First-principles data

Task: estimate the r2SCAN+rVV10 result for Hf0.5Zr0.5O2 in the polar orthorhombic Pca2_1 structure with Al replacing 12.5% and Ce replacing 6.25% of the cations, charge-balanced by vacancies on 3.12% of the O sites (stress-free, one Hf13Zr13Al4Ce2O62 SQS, homogeneous ferroelectric reversal along the tetragonal-mediated path) (remark: not checked against measurements; the tetragonal structure is distorted; the reversed state isn't stable).
Answer: barrier height to the tetragonal (t) phase 11.5 meV per formula unit

Task: estimate the LAK on r2SCAN geometries result for an O atom (bonded to 1 Ga and 2 Zn; 3.88 Å from the defect) at an O vacancy (charge +2; the missing O was bonded to 2 In and 2 Zn; nearest metals Zn at 2.0 Å, In at 2.4 Å, In at 2.4 Å, Zn at 3.0 Å and Ga at 3.4 Å) in amorphous mixed oxide of indium, gallium and zinc in the atomic proportions 1:1:2 (remark: such values missed their lab check; a learned potential made the glass; includes a lasting rearrangement of the glass).
Answer: ¹⁷O C_Q 4.52 MHz

Task: estimate the optB88-vdW//rev-vdW-DF2 result for the reaction SiH2Cl2* → SiH2Cl* + Cl* on Si-terminated CoSi2(111) precovered with 6.3 CH2CHCH2 per nm² (1.12 nm² cell) (remark: the same calculation in rev-vdW-DF2 missed its lab check on clean surfaces' barriers; the layer rearranges into a higher form than its reference, and a lower one may exist; the search may have missed a lower arrangement of the layer; the clean surface was searched harder than the layer; only an estimate, as no saddle converged; it binds differently on the clean surface).
Answer: transition-state energy relative to that on the clean surface, both referenced to the gas phase 6.02 eV

Q: What does PBE0-D3(BJ)//ωB97X-D3(BJ) give for the electron-impact fragmentation of FeF2(CO)3 gas into the anion FeF2(CO)2⁻ and the cation CO⁺ (remark: not checked against measurements; a ground state's spin is unsure)?
A: The thermochemical threshold at 0 K is 12.17 eV.

Task: estimate the LAK + Landauer transport result for the CsCl-type RuAl Σ3 (112)[1-10] symmetric tilt boundary with P replacing Ru (solute coverage 2.29 atoms/nm²) (remark: the same calculation in r2SCAN missed its lab check on pure metals' clean boundaries; the solute changed the boundary's structure; may not be converged).
Answer: solute-induced increase in specific grain boundary resistance 0.659 fΩ m², resistance-area product 1.36 fΩ m², electron reflection coefficient R (mean) 64.9 % and specific Landauer conductance (per unit area) 0.4789 ×10¹⁵ S/m²

Q: What does HSE06 on r2SCAN geometries give for an O atom (bonded to 1 In and 3 Zn at 2.01 to 2.15 Å) in a-InZnO (In:Zn = 1:5) (melt-quench model no. 2, without defects) (remark: such values missed their lab check; a learned potential made the glass)?
A: The ¹⁷O C_Q is -1.40 MHz.

Q: What does transition-state theory on optB88-vdW//r2SCAN+rVV10 (no better than guessing on published processes) give for the initial uptake of tricarbonyl(trimethylenemethane)ruthenium after the inhibitor butanethiol (100 Pa; a full layer wherever it stays) on bare TiN(100) surface versus an amorphous SiO2 surface with 4.1 OH per nm² (at 10 Pa precursor) (remark: r2SCAN+rVV10 missed its lab check on sticking probabilities; first steps on ideal surfaces, not a film's selectivity; one patch of a glass that a learned potential made; the reference surface relaxed to a lower form; the slab has a lower form; this approach missed its lab check on selectivity; uptake on TiN(100) may be too low)?
A: The log10 of the uptake rate on TiN(100) over that on SiO2 at 150 °C is -58.0.

Task: estimate the transition-state theory on optB88-vdW//r2SCAN+rVV10 result for the reaction HfCl4 → HfCl3* + Cl* at a full inhibitor layer of aniline (bound by aniline + OH* → C6H6N* + H2O; 3.6 per nm²) on wurtzite CoO(0001) with 5.7 bridging OH per nm² (a model of native cobalt oxide) (supercell area 1.40 nm², p_gas = 10 Pa) (remark: not checked against measurements; from a constrained structure, not a true saddle; other bonds change too; the constraint may raise the top; this method nearly closes the oxide's gap; with estimated vibrations).
Answer: common logarithm of the net per-site reaction rate in s⁻¹ at 150 °C, competition from other reactions ignored 4.1, common logarithm of the net per-site reaction rate in s⁻¹ at 250 °C, competition from other reactions ignored 4.0 and common logarithm of the net per-site reaction rate in s⁻¹ at 350 °C, competition from other reactions ignored 3.8

Q: What does DFT-LDA give for Y-doped polar orthorhombic ZrO2 (Pca2₁) with Y on 6.25% of cation sites and charge-compensating vacancies on 1.56% of O sites ((001)-oriented film, ε = -3% (biaxial), one Zr30Y2O63 special quasirandom structure, monodomain, x1 along the long cell axis, x3 along P referenced to fluorite) (remark: not checked against measurements)?
A: The e31 piezoelectric coefficient is 0.39 C/m2, the e32 piezoelectric coefficient is -2.30 C/m2, the e15 piezoelectric coefficient is 0.19 C/m2 and the e24 piezoelectric coefficient is 1.02 C/m2.

Task: estimate the LAK on r2SCAN geometries result for an H atom (neighbours Zn at 1.65 Å (which has 3 O), Ga at 1.70 Å (4 O); nearest O at 2.43 and 2.44 Å) at an O vacancy holding one H (charge 0; as H on metal; the missing O was bonded to 1 In, 1 Ga and 1 Zn; nearest metals Zn at 1.4 Å, Ga at 2.0 Å, In at 3.0 Å, In at 3.2 Å and Ga at 3.3 Å) in amorphous InGaZnO4 (cooled at 270 K/ps) (remark: not checked against measurements; a learned potential made the glass; it may ionize in a larger cell; this form is never the stable one in HSE06).
Answer: isotropic ¹H HFCC 11.9 MHz, ¹H hyperfine coupling tensor principal component (smallest in magnitude) 10.5 MHz, ¹H HFCC (intermediate-magnitude principal component) 11.3 MHz and A_max(¹H) (hyperfine principal value of largest magnitude) 13.7 MHz

Q: What does ωB97M-V without VV10//ωB97X-D3(BJ) give for gaseous CuCp(CO) (name: carbonyl(cyclopentadienyl)copper)?
A: The molecular dipole moment is 1.09 D.

Task: estimate the DFT (PBEsol) result for the band of the Ge-H stretch of GeH bonded to three Ge (3 modes per cell) at the reacting site before the step Ge-H* + MoO2Cl2 → Ge-MoO2Cl* + HCl on Ge(100)-(2×1), with one H on each dimer atom (1.3 nm² cell) (remark: not checked against measurements; rough, from few k-points).
Answer: IR band intensity per simulation cell (sum over both field directions parallel to the surface) 110 km/mol

Q: What does PBEsol (partly with r2SCAN force constants) + T-matrix and Boltzmann transport give for the point defect Sc(C) in 3C-silicon carbide (#216) (q = +3, Sc relaxed off-site to a vacancy–interstitial-like geometry, no electron–phonon scattering, defect density 1e20 cm⁻³) (remark: the same calculation in r2SCAN missed its lab check on dopants that give free carriers; from a small supercell, whose images affect the defect strongly)?
A: The κL (300 K, defect mass perturbation only) is 298 W/(m K).

Task: estimate the LAK on r2SCAN geometries result for an O atom (bonded to 3 Ga and 1 Zn; 3.66 Å from the defect) at interstitial H (charge -1; as a hydroxyl; nearest metals Zn at 2.5 Å, Ga at 2.6 Å, In at 2.8 Å, In at 2.9 Å and In at 3.0 Å) in amorphous In-Ga-Zn oxide (In:Ga:Zn = 2:3:1) (remark: such values missed their lab check; a learned potential made the glass; metals trap two of the electrons, and in HSE06 such forms are almost never as stable as charge +1; includes a lasting rearrangement of the glass).
Answer: ¹⁷O C_Q -2.18 MHz

Q: What does unimolecular rate theory on PBE0-D3(BJ) give for gaseous WO2I2 (at 10 Pa with 100 Pa N2 as the bath gas) (remark: the same calculation in ωB97M-V missed its lab check on main-group rates)?
A: The lg(k_upper / s⁻¹) at 100 °C, one-step unimolecular decomposition, sum over channels is -27.1, the lg(k_upper / s⁻¹) at 200 °C, one-step unimolecular decomposition, sum over channels is -18.3, the lg(k_upper / s⁻¹) at 300 °C, one-step unimolecular decomposition, sum over channels is -12.8, the lg(k_upper / s⁻¹) at 400 °C, one-step unimolecular decomposition, sum over channels is -9.0 and the T(k_tot,upper = 0.01 s⁻¹) for one-step unimolecular decomposition is 740 °C.

Q: What does TASK give for an O vacancy with 2 N in place of 2 O beside it near the interface of amorphous SiO2 on amorphous InGaZnO4 (model 2) (3.2 Å into the amorphous InGaZnO4 from interface 1) (remark: one site in one model; a metastable level in HSE06; the glass itself may hold the carrier; the defect moves or rebonds away from this site; includes a wider rearrangement of the stack; an unsure charge correction; the same calculation in HSE06 missed its lab check)?
A: The trap energy ET − EV for the +4/+3 transition, with respect to the a-InGaZnO4 valence band is 2.21 eV.

Q: What does harmonic transition-state theory on RPBE//rev-vdW-DF2 give for the reaction CO* → C* + O* on W(110)?
A: The log₁₀ of the forward rate constant kf (s⁻¹) at 200 °C is 4.1, the log₁₀ of the forward rate constant kf (s⁻¹) at 300 °C is 5.6, the log₁₀ of the forward rate constant kf (s⁻¹) at 400 °C is 6.6, the common logarithm of the rate constant of the back reaction in s⁻¹ per site, at 300 °C and unit coverages is -7.2 and the base-10 logarithm of the reactive sticking coefficient at 300 °C is 0.0.

Task: estimate the HSE06 on r2SCAN+rVV10 geometries result for wurtzite-structure GaN with 16.7% of its cation sites occupied by Er (0 GPa, one Ga40Er8N48 quasirandom supercell, lowest of the unconstrained ferroelectric switching paths found, 48 formula units) (remark: 4f levels left out).
Answer: calculated Eg (at the transition state) 2.88 eV

Q: What does ωB97M-V//ωB97X-D3(BJ) give for the gas-phase dissociation Al(OMe)3⁻ → Al(OMe)2⁻ + OCH3 (remark: not checked against measurements; the ion is at best metastable)?
A: The D(0 K) is 3.31 eV.

Task: estimate the r2SCAN-D4/SMD//B3LYP-D4 with 12 explicit outer waters result for the aqueous equilibrium [Cd(NO3)(H2O)5]⁺ + NO3⁻ ⇌ [Cd(NO3)2(H2O)4] + H2O (ligand, in any protonation state: nitrate) (remark: the same calculation in ωB97M-V/SMD missed its lab check; the method's mean absolute error on like measurements is 1.9 log units).
Answer: log10 of the stability constant at 25 °C 1.3

Task: estimate the r2SCAN-D4/SMD//B3LYP-D4 result for the aqueous cleavage of the Zr-O bond of Zr(OH)3-OZr(OH)3 (a cluster model of ZrO2) by HO2⁻ (keeping its O-O bond) (3 further explicit waters, etchant at 1 mol/L, an alternative to the lowest path found, a path on which the metal first binds the new group) (remark: this method missed its lab check; the metal has fewer neighbors than in many solids, so may react far more easily than its film; the metal may hold too few waters; ωB97M-V's barriers on metals are below measured ones; forms with a further bridge, which can be much lower, were left out).
Answer: activation free energy at 25 °C (largest rise from the reactants or any earlier minimum) 45.9 kJ mol⁻¹

Task: estimate the harmonic transition-state theory on RPBE//rev-vdW-DF2 result for the reaction Rh(CH2CHCH2)* → Rh(CH2CHCH)* + H* on Si-terminated MnP-type RhSi(011) (axes b < a < c) (remark: the barrier may be too low, as DFT didn't follow the whole path).
Answer: log₁₀ of the forward rate constant kf (s⁻¹) at 200 °C -0.9, log₁₀ of the forward rate constant kf (s⁻¹) at 300 °C 1.4, log₁₀ of the forward rate constant kf (s⁻¹) at 400 °C 3.1 and common logarithm of the rate constant of the back reaction in s⁻¹ per site, at 300 °C and unit coverages 8.8

Task: estimate the ωB97X-D3(BJ) result for gaseous IrOCl4 (name: tetrachlorooxoiridium).
Answer: maximum Cl-Ir-O angle 116 °

Q: What does PBE0-D3(BJ)/SMD//B3LYP-D4 with 12 explicit outer waters give for the aqueous equilibrium [LaCl(H2O)7]²⁺ + Cl⁻ ⇌ [LaCl2(H2O)7]⁺ (remark: the same calculation in ωB97M-V/SMD missed its lab check; the method's mean absolute error on like measurements is 2.2 log units; a species may have a lower form; a species often fell apart among outer waters)?
A: The log10 of the stability constant at 25 °C is -4.8.

Task: estimate the ωB97M-V//ωB97X-D3(BJ) result for gaseous Zr(OtBu) (name: (tert-butoxo)zirconium).
Answer: positive-ion energy change on relaxing from the neutral's geometry -0.07 eV and E(anion, optimized) − E(anion, neutral geometry) -0.12 eV

Q: What does DFT (PBEsol) give for anatase (TiO2)_8 containing 1 substitutional Hf at Ti positions ((001)-oriented film under 0% biaxial strain, space group P-42m) (remark: not checked against measurements)?
A: The lowest non-acoustic phonon frequency at the gamma point (24-atom cell, LO-TO splitting omitted) is 56 cm⁻¹ and the highest optic-mode wavenumber at the Brillouin-zone centre (cell of 24 atoms, LO–TO splitting omitted) is 844 cm⁻¹.

Q: What does transition-state theory on HSE06-D3(BJ)//r2SCAN+rVV10 give for the reaction O-H* + HfCp(OMe)3 → O-Hf(C5H5)(OMe)2* + MeOH (HfCp(OMe)3 = (cyclopentadienyl)trimethoxohafnium) on β-Si3N4(0001) with mixed OH/NH termination (6.0 and 6.0 groups per nm², respectively) (supercell area 1.50 nm², p_gas = 10 Pa) (remark: r2SCAN+rVV10 missed its lab check on sticking probabilities; the slab has a lower form)?
A: The common logarithm of the net per-site reaction rate in s⁻¹ at 150 °C, competition from other reactions ignored is 4.1, the common logarithm of the net per-site reaction rate in s⁻¹ at 250 °C, competition from other reactions ignored is 3.8, the common logarithm of the net per-site reaction rate in s⁻¹ at 350 °C, competition from other reactions ignored is 2.7 and the common logarithm of the net per-site reaction rate in s⁻¹ at 450 °C, competition from other reactions ignored is 1.7.

Task: estimate the PBE0-D3(BJ)//ωB97X-D3(BJ) result for the gas-phase dissociative ionization e⁻ + NMe → N + CH3⁺ + 2 e⁻ (remark: not checked against measurements).
Answer: thermochemical threshold at 0 K 13.32 eV

Q: What does B3LYP-D4/C-PCM with no outer waters give for [MoF2(OH)4]²⁻(aq) (S = 1 state in an octahedral environment)?
A: The shortest Mo–F bond distance is 2.037 Å, the longest Mo–F bond is 2.062 Å, the shortest Mo–O(hydroxo) bond distance is 1.976 Å and the d_max(Mo–OH) is 2.061 Å.

Task: estimate the B2GP-PLYP-D3(BJ)//ωB97X-D3(BJ) result for the gas-phase dissociation BEtCl2 → BCl2 + C2H5 (remark: not checked against measurements).
Answer: BDE at 0 K 4.31 eV

Task: estimate the r2SCAN ΔSCF on r2SCAN+rVV10 geometries result for a surface O atom (bonded to Si, and to C of the adsorbate; 1.1 Å below the adsorbate-free surface's top heavy atom) beside reacted MeCHO (inserted into a surface Si-O bond) on amorphous SiO2 with 4.1 F atoms/nm² (coverage 0.69 × 10¹⁴ cm⁻²) (remark: its lab check passed, but had no case like this; one small patch, and a learned potential made the glass; the surface is metastable, as it has a lower form; other products may be lower).
Answer: O 1s binding energy (referenced to the vacuum level of the adsorbate-free surface, calibrated to one measured line) 538.52 eV, O 1s CLS relative to the substrate component -0.28 eV, initial-state contribution to the O 1s core-level shift relative to the substrate peak -0.31 eV and core-hole screening contribution to the O 1s BE shift relative to the substrate signal 0.03 eV

Q: What does LAK ΔSCF on r2SCAN geometries give for a Ga atom (neighbours O at 1.87, 1.88 and 1.92 Å; H at 1.59 Å; nearest metal Zn at 2.85 Å; 1.59 Å from the defect) at an O vacancy holding two H (charge +2; as one H on metal and a hydroxyl; the missing O was bonded to 1 Ga and 3 Zn; nearest metals Ga at 1.7 Å, Zn at 2.1 Å, Zn at 2.2 Å, Zn at 2.7 Å and Ga at 3.0 Å) in amorphous In-Ga-Zn oxide (In:Ga:Zn = 1:3:2) (remark: not checked against measurements; a learned potential made the glass; includes a lasting rearrangement of the glass; without the cell's charged background, about 0.2 eV higher per unit of positive charge)?
A: The Ga 2p XPS binding energy shift vs. the mean over Ga atoms in the defect-free film is 0.49 eV.